DFT results

Pb2CuTeO6 (I4/m), -1% biaxial strain in the (001) plane by r2SCAN+rVV10 (remark: doubtful) => directionally averaged hole effective mass (harmonic mean) 1.076 m0
4H-carborundum, (11-20) plane strained biaxially by -1% by GGA-PBE => directionally averaged hole effective mass (harmonic mean) 0.628 m0, E_strain 3.646 meV/atom, mean in-plane stress (negative in compression) -5.469 GPa; vs measured: unstrained SiC (4H, P63mc): hole mass 1 m_e (density-of-states)
MoWTe4 (C2/m), under uniaxial strain of +2.4% in the [010] direction by DFT-LDA => directionally averaged hole effective mass (harmonic mean) 1.232 m0
La2HfN2S2 (P-6m2) by r2SCAN meta-GGA => directionally averaged hole effective mass (harmonic mean) 0.290 m0